Computed values

amorphous SiO$_{2}$ surface with an OH density of 4.1 nm⁻², reaction O-H* + AlHMe2 → O-AlHMe* + CH4 (AlHMe2 = hydridodimethylaluminium) at a full inhibitor layer of (dimethylamino)trimethylsilane (bound by SiMe3(NMe2) + H* → SiC3H9* + C2H7N; 2.8 per nm²), at a gas pressure of 10 Pa, in a 1.45 nm² simulation cell by transition-state theory on ωB97M-V//r2SCAN+rVV10 (remark: not checked against measurements; one patch of a glass that a learned potential made; the slab has a lower form; with estimated vibrations) -> log10 of the net rate per site in s⁻¹, ignoring competing reactions (150 °C) -3.1, log10 of the net rate per site in s⁻¹, ignoring competing reactions (250 °C) -2.9, log10 of the net rate per site in s⁻¹, ignoring competing reactions (350 °C) -2.8
clean (110) facet of W, reaction [C4H9S]* + Mo(PhEt)2 → [C4H9S]Mo(PhEt)* + PhEt (Mo(PhEt)2 = bis(ethylbenzene)molybdenum) at a full inhibitor layer of butanethiol (bound by BuSH → C4H9S* + ½ H2; 6.1 per nm²), at a gas pressure of 10 Pa, in a 1.48 nm² simulation cell by transition-state theory on optB88-vdW//r2SCAN+rVV10 (remark: not checked against measurements; a structure isn't fully relaxed; from a constrained structure, not a true saddle; its electronic state is in doubt; the final products' energy is unknown; with estimated vibrations) -> log10 of the net rate per site in s⁻¹, ignoring competing reactions (150 °C) -109.9, log10 of the net rate per site in s⁻¹, ignoring competing reactions (250 °C) -89.5, log10 of the net rate per site in s⁻¹, ignoring competing reactions (350 °C) -75.5
aminated m-HfO$_{2}$(001) (3.8 μ-NH$_{2}$ and 3.8 μ-OH per nm²), reaction N-H* + Hf(NMe2)4 → N-Hf(NMe2)3* + HNMe2 (Hf(NMe2)4 = tetrakis(dimethylamido)hafnium), at a gas pressure of 10 Pa, in a 1.06 nm² simulation cell by transition-state theory on r2SCAN+rVV10 (remark: this method missed its lab check on sticking probabilities; crowded by its periodic images; the slab has a lower form; with estimated vibrations) -> log10 of the net rate per site in s⁻¹, ignoring competing reactions (150 °C) 4.0, log10 of the net rate per site in s⁻¹, ignoring competing reactions (250 °C) 2.6, log10 of the net rate per site in s⁻¹, ignoring competing reactions (350 °C) 1.2, log10 of the net rate per site in s⁻¹, ignoring competing reactions (450 °C) 0.2
clean TiN(100) surface, reaction [C8H17O3P]H* + Ru(EtCp)2 → [C8H17O3P]Ru(EtCp)* + EtCpH (Ru(EtCp)2 = bis(ethylcyclopentadienyl)ruthenium) at a full inhibitor layer of octylphosphonic acid (bound by OctPO3H2 → PC8H18O3* + ½ H2; 5.0 per nm²), at a gas pressure of 10 Pa, in a 1.78 nm² simulation cell by transition-state theory on rev-vdW-DF2//r2SCAN+rVV10 (remark: not checked against measurements; from a constrained structure, not a true saddle; its electronic state is in doubt; the final products' energy is unknown; with estimated vibrations) -> log10 of the net rate per site in s⁻¹, ignoring competing reactions (150 °C) -95.2, log10 of the net rate per site in s⁻¹, ignoring competing reactions (250 °C) -77.2, log10 of the net rate per site in s⁻¹, ignoring competing reactions (350 °C) -64.9